compound, space group, case, method, remark, result
gallium monophosphide, -, "P vacancy (V_P), total spin moment of 0 μB in the +1 charge state and 1 μB in the 0 charge state", DFT-r2SCAN, one charge is never the lowest (negative U), mass-weighted displacement ΔQ between the charge states (+1/0) 6.87 amu^½ Å; largest displacement of an atom between the charge states (+1/0) 0.62 Å
"H3PO4-assisted SiF3-NHSi(OH)3 + H2O reaction (aqueous Si–N cleavage, silicon nitride cluster model)", -, "3 additional explicit water molecules, 1 M etchant, associative mechanism", LC-ωPBE-D3(BJ)/SMD//B3LYP-D4, this method missed its lab check; the change with temperature is unreliable; ωB97M-V's Si-N barriers are far below those from measured etch rates, "log10 of the Eyring rate per bond in s⁻¹ (80 °C, 1 mol/L of etchant) 2.9; log10 of the Eyring rate per bond in s⁻¹ (160 °C, 1 mol/L of etchant) 4.7"
InGaZnO4, P2/m, "W on Ga's site, Ga and Zn ordered in rows, charge +1, spin 1, about Cs symmetry, nucleus: Zn with 4 O at 1.95 to 2.03 Å, 3.24 Å from the atom with the most spin, mean of 2 alike", PBEsol on HSE06 geometries, -, net spin on the atom (in its Voronoi cell) 0.008 electrons
gallium mononitride, -, "Fe interstitial defect (Fe_i), total spin moment of 5 μB in the +3 charge state and 4 μB in the +2 charge state", DD-r²SCAN + one-dimensional multiphonon theory with HSE06 coupling, "other routes probably dominate; the repulsion is overstated; depends on where the coupling is taken; such values missed their lab check badly, and real capture can be far faster", direct multiphonon capture cross-section at 300 K (hole capture at charge +2) 7.9e-22 cm²
gaseous Nb(NH2)5, -, name: pentaamidoniobium, G0W0@ωB97X-D3(BJ)//ωB97X-D3(BJ), not checked against measurements, "binding energy of occupied level 1 (counted from the highest, with levels of like energy grouped) 8.5 eV; binding energy of occupied level 2 (counted from the highest, with levels of like energy grouped) 9.2 eV; binding energy of occupied level 3 (counted from the highest, with levels of like energy grouped) 10.0 eV; binding energy of occupied level 4 (counted from the highest, with levels of like energy grouped) 11.2 eV; binding energy of occupied level 5 (counted from the highest, with levels of like energy grouped) 12.1 eV; binding energy of occupied level 6 (counted from the highest, with levels of like energy grouped) 13.0 eV"
elemental silicon, Fd-3m, "Be_Si at a 60-degree perfect dislocation, Burgers vector 1/2⟨110⟩, line along ⟨110⟩, glide plane (111), core structure: glide set, with a 5/7 ring and its core atoms paired along the line, one defect per 15.4 Å of line", HSE06 on r²SCAN geometries, not checked against measurements, "most stable charge state (at the core, Fermi level at mid-gap) 0.00 e; most stable charge state (in the bulk, Fermi level at mid-gap) -2 e; transition level above the bulk valence band (0/-1, in the bulk) 0.12 eV; transition level above the bulk valence band (-1/-2, in the bulk) 0.40 eV"
"In-Ga-Zn oxide (amorphous, 1:4:1 metal atomic ratio)", -, "O atom (of a hydroxyl; neighbours Zn at 1.90 Å (which has 4 O), Zn at 1.95 Å (4 O), Ga at 2.26 Å (5 O); H at 1.005 Å; 1.01 Å from the defect) at interstitial H (charge +1; as a hydroxyl; nearest metals Ga at 2.3 Å, Zn at 2.4 Å, Zn at 2.4 Å, Ga at 2.7 Å and Ga at 3.0 Å), 1 eV line broadening, absolute energy scale set by the measured peak of ZnO", r²SCAN with a full core hole, such values missed their lab check; a learned potential made the glass, onset of the O K-edge absorption (where the cross-section reaches 0.25 Mb) 533.83 eV; centroid of the O K-edge absorption (over 528 to 548 eV) 539.94 eV; peak energy of the O K-edge absorption (1st of 4 peaks) 536.2 eV; peak energy of the O K-edge absorption (2nd of 4 peaks) 538.7 eV; peak energy of the O K-edge absorption (3rd of 4 peaks) 540.3 eV; peak energy of the O K-edge absorption (4th of 4 peaks) 545.5 eV
HfSiO4 in the amorphous state, -, "reaction Si-O + HBr → Si-Br + H-O of one molecule with one Si-O bond, attack on Si with 4 O ligands, at one bond of length 1.61 Å selected for a low TS, leaving O attached to 1 Si and 1 Hf at 109° relative to the bond", rev-vdW-DF2 on r²SCAN+rVV10 geometries, not checked against measurements; a learned potential made the glass; other bonds change too; the search is unsure in glasses with a metal; the molecule is no longer intact at the start, energy of the molecule beside the bond before it reacts (relative to the free gas and the empty glass) -0.01 eV
"sphalerite-type ZnS(110) with a 2:1 mix of molecular and dissociated (SH + H) H2S, totaling one molecule per surface Zn", -, "band of the S-H stretch of weakly hydrogen-bonded SH2 bonded to Zn (the 3rd highest in wavenumber of 3 such; 2 modes per cell) at the reacting site before the step S-H* + SiMe3(NMe2) → S-SiMe3* + HNMe2, A_cell = 1.2 nm²", DFT-PBEsol, not checked against measurements, "infrared intensity (per cell, field normal to the surface) 10 km/mol"
"slab of Si0.5Ge0.5(100) with OH and H bonded to the Si and Ge atoms of each dimer, respectively, on alternating sides of the row", -, "etch step (*GeH)(*Si)2Si(OH) + HBr(g) → (*GeH)(*Si)2SiBr + H2O(g) (HBr replacing OH), reacting Si initially bonded to O (1.66 Å), Si (2.35 Å), Si (2.36 Å) and Ge (2.47 Å), breaking the 1.66 Å bond, cell area 1.22 nm²", HSE06-D3(BJ)//r²SCAN+rVV10 with a ωB97M-V cluster correction, not checked against measurements; one random arrangement of the alloy, "adsorption energy before reaction (negative if bound) -0.40 eV; reaction energy (from the separated reactants to the separated products) -0.36 eV; reaction energy (from the separated reactants to the adsorbed products, before desorption) -0.73 eV; desorption energy of the gaseous product 0.36 eV"
a bilayer of GaSe-type GaInS2 (S-In-Ga-S from the bottom) on HfSe2 in AbC BccB stacking, -, "sites lettered from the bottom, anions in capitals, strained to a common lattice", optB86b-vdW, not checked against measurements; sensitive to the choice of valence shells, energy relative to AbC AbbA stacking 15.15 meV per unit cell; interlayer spacing between the facing atomic planes 3.105 Å
bixbyite indium sesquioxide, Ia-3, "In-site Mo (Mo_In), charge +1, spin 1, on the In site with 6 O at a mean 2.19 Å, about C2 symmetry, nucleus: In with 6 O at 2.11 to 2.24 Å, 3.85 Å from the atom with the most spin, mean of 2 alike", r²SCAN on HSE06 geometries, -, quadrupole coupling eQVzz/h of ¹¹⁵In -134 MHz; net spin on the atom (in its Voronoi cell) 0.001 electrons
O2 on clean NiO(100), -, "molecular adsorbate, areal density 0.73 nm⁻²", RPBE-D3//r²SCAN+rVV10, not checked against measurements; no Hubbard U, adsorption energy (negative if bound) -0.44 eV
amorphous In-Zn-O with In:Zn = 1:2, -, "O atom (bonded to 2 In and 2 Zn; 3.42 Å from the defect) at interstitial H (charge -1; as a hydroxyl; nearest metals Zn at 2.5 Å, Zn at 2.6 Å, Zn at 2.6 Å, In at 2.7 Å and In at 2.7 Å)", LAK on r²SCAN geometries, "such values missed their lab check; a learned potential made the glass; it may ionize in a larger cell; metals trap two of the electrons, and in HSE06 such forms are almost never as stable as charge +1; includes a lasting rearrangement of the glass", quadrupole coupling C_Q of ¹⁷O 1.21 MHz
Hf0.5Zr0.5O2 in the antipolar Pbca phase with Si substituting on 3.12% of cation sites and uncompensated V_O on 3.12% of O sites, -, "zero external stress, random alloy modelled by one Zr16Hf15SiO62 SQS", DFT (LDA), not checked against measurements; an electronic state is unsure, energy relative to the polar Pca21 phase -3.4 meV per formula unit
product complex of the gas-phase protolysis Rh(cod)Cp + HBr → Rh(cod)Br + CpH, -, "singlet; cod: 1,5-cyclooctadiene", ωB97X-D3(BJ), -, entropy at 298 K and 1 bar relative to the separated reactants -159.3 J/(mol K); total Hirshfeld charge on the first reactant's atoms 0.33 e
"hydroxylated monoclinic ZrO2(-111), with 4.5 bridging OH per nm²", -, "O atom (bonded to H and C, and to Zr of the surface; donating an H bond to O) of intact adsorbed CF3COOH, coverage 0.75 per nm²", r²SCAN ΔSCF on r²SCAN+rVV10 geometries, "its lab check passed, but had no case like this; at best metastable, as a reacted form is lower; a bond of the surface opens", "core-level O 1s binding energy (from the vacuum level of the adsorbate-free surface, calibrated to one measured line) 537.30 eV; core-level O 1s binding-energy shift (relative to the substrate's own line) 2.64 eV; initial-state part of the O 1s shift (relative to the substrate's own line) 1.27 eV; final-state (screening) part of the O 1s shift (relative to the substrate's own line) 1.37 eV"
wurtzite AlN, P63mc, "Ti on Al's site next to Zn on Al's site, charge -1, spin 1/2, about Cs symmetry", r²SCAN on HSE06 geometries, -, net spin on all the Al atoms 0.06 electrons; net spin on all the N atoms 0.08 electrons; net spin on all the Ti atoms 0.85 electrons; net spin on all the Zn atoms 0.00 electrons
amorphous Ga-Zn-O with Ga:Zn = 2:1, -, "O atom (neighbours Ga at 1.84 Å (which has 5 O), Ga at 1.86 Å (4 O), Ga at 1.96 Å (3 O); 2.85 Å from the defect) at an O vacancy (charge 0; the missing O was bonded to 3 Ga; nearest metals Ga at 1.5 Å, Ga at 1.9 Å, Ga at 2.2 Å, Ga at 3.1 Å and Zn at 3.4 Å), 1 eV line broadening, absolute energy scale set by the measured peak of ZnO", r²SCAN with half a core hole, not checked against measurements; a learned potential made the glass; includes a lasting rearrangement of the glass, peak cross-section of the O K-edge absorption (1st of 3 peaks) 1.37 Mb; peak cross-section of the O K-edge absorption (2nd of 3 peaks) 1.25 Mb; peak cross-section of the O K-edge absorption (3rd of 3 peaks) 0.48 Mb
an extra Ni atom in amorphous La2Si2O7, -, "charge -1, Fermi level at mid-gap, mean over cells' lowest sites", HSE06 on r²SCAN geometries, not checked against measurements; a learned potential made the glass, solution energy (against a free Ni atom) -0.14 eV
Al7BN8, Cm, "Si interstitial defect (Si_i), ordered phase of the alloy", DFT-HSE06, -, "distance from the Si atom to its nearest neighbour, N (charge +2) 1.75 Å; distance from the Si atom to its nearest neighbour, N (charge +1) 1.76 Å; distance from the Si atom to its nearest neighbour, N (charge 0) 1.78 Å; distance from the Si atom to its nearest neighbour, N (charge -1) 1.80 Å; distance from the Si atom to its nearest neighbour, B (charge -2) 1.80 Å"
"In-Ga-Zn oxide (amorphous, 3:2:1 metal atomic ratio)", -, "Ga atom (with a share of the trapped electrons; neighbours O at 1.89, 1.91 and 1.91 Å; nearest metal In at 2.68 Å; 1.81 Å from the defect) at an O vacancy holding one H (charge -1; as H on metal; the missing O was bonded to 1 In, 2 Ga and 1 Zn; nearest metals Ga at 1.8 Å, In at 1.9 Å, Ga at 2.3 Å, Zn at 2.3 Å and Ga at 3.5 Å)", DFT-r2SCAN, "a learned potential made the glass; metals trap two of the electrons, and in HSE06 such forms are almost never as stable as charge +1", gain of s electrons in the atom's sphere (relative to the same atom without the defect) 0.08
rhenium, P63/mmc, "N diffusing interstitially, along the [001] axis of most rapid transport, exposed to NH3 and H2 at 1 bar each, treated as a dilute solid solution with no compound precipitation", PBEsol + harmonic transition-state theory on rescaled r²SCAN geometries and vibrations, the same calculation in r2SCAN missed its lab check on diffusivities, log10 of the permeability in atoms/(m s) (100 °C) -15.4; log10 of the permeability in atoms/(m s) (400 °C) 2.4; log10 of the permeability in atoms/(m s) (800 °C) 10.9
zirconium disilicide, Cmcm, "Rh diffusion via vacancies, replacing Si, paired with a vacancy on the Si sublattice, axis lengths c < a < b", optB86b-vdW on r²SCAN geometries, the same calculation in r2SCAN missed its lab check, activation energy of diffusion at a fixed vacancy concentration 1.61 eV
reaction IrCp(CO)2* → Ir(cyclo[CCHCHCHCH])(CO)2* + H* on Ir(100), -, -, rev-vdW-DF2, it probably has a faster way to split, C-H distance in the transition state (breaking bond) 1.37 Å; magnitude of the transition state's imaginary frequency (rigid slab) 432 cm-1; net Bader charge on the adsorbate in the transition state -0.20 e; zero-point correction to the forward barrier -0.12 eV
m-hafnium dioxide, -, "Lu–Nb defect pair (Lu_Hf–Nb_Hf), minimum-energy configuration at every charge state", DD-r²SCAN, not checked against measurements, "relaxation volume (charge +1, Fermi level at the valence band top) 1.0 Å³; relaxation volume (charge +1, Fermi level at the conduction band bottom) 2.3 Å³"
ordered Hf0.5Zr0.5O2, Pc, "N–Ta defect pair (N_O–Ta_Hf), polar orthorhombic phase, Hf and Zr in alternate (001) planes, charge +1, spin 1/2, on the O site with 2 Hf and 1 Zr at a mean 2.11 Å, about C1 symmetry, nucleus: Zr with 6 O at 2.03 to 2.26 Å and 1 N at 2.28 Å, 2.28 Å from the atom with the most spin", DFT-HSE06, not checked against measurements; this charge is never the stable one, quadrupole coupling eQVzz/h of ⁹¹Zr -24.3 MHz; field-gradient asymmetry η 0.54
the reaction SiICH3* → SiCH3* + I* on Si/Ti-terminated C54-TiSi2(131) (axes a < b < c), -, -, r²SCAN+rVV10//rev-vdW-DF2, not checked against measurements, reaction energy (each species adsorbed separately) -1.07 eV
an N dangling bond (backed by three Ga) with added F near the interface of SiO2 on the polar faces of GaN, -, "1.1 Å into the GaN from interface 2, the N face, (000-1), of GaN against SiO2", DFT-r2SCAN, "one site in one model; the site was built around H, so may be tight; a lower structure may be missing; the passivant doesn't stay bonded at the defect; the defect moves or rebonds away from this site; not checked against measurements", binding energy (positive if bound) relative to a free F atom (charge -1 before and after) 1.71 eV; binding energy (positive if bound) relative to a free F atom (Fermi level at the CBM of GaN) 2.25 eV
rutile TiO2/SnO2 (100) superlattice, -, "repeated bilayer of 7 and 1 cation planes, free of stress, P2/m structure, ideal rutile basis, constant-strain monodomain values at 0 K", r²SCAN+rVV10 with PBEsol's Born charges and ε∞, this method missed its lab check; the rutile cell can't hold a distortion that may lower it; functionals disagree on whether it's polar; undoped rutile TiO2 comes out much too soft, mean static permittivity 421; static permittivity normal to the layers 73.0; static permittivity along a 73.0; static permittivity along b 160; static permittivity along c 1030
α-cristobalite SiO2(101) slab bearing 4.9 single silanols (≡Si-OH) per square nanometer of surface, -, "band of the antisymmetric Si-O stretch of O bonded to C and Si (mixed with the O-C stretch of CH3 bonded to O; 2 modes per cell) at the reacting site after the step O-H* + Si(nPr)(OMe)3 → O-Si(OMe)3* + C3H8, A_cell = 1.6 nm²", r²SCAN+rVV10, such values missed their lab check in r2SCAN+rVV10; the product may have lower forms, harmonic wavenumber (intensity-weighted mean) 848 cm-1; harmonic wavenumber with D in place of H 760 cm-1
"Br adsorbed on clean Nb(110), coverage 4.3 nm⁻²", -, "removal of one surface atom as NbBr3(g), A = 0.92 nm² per surface cell", r²SCAN+rVV10, not checked against measurements; an upper bound, "removal energy (at the easiest site found, with any ligands taken from the surface) 9.40 eV"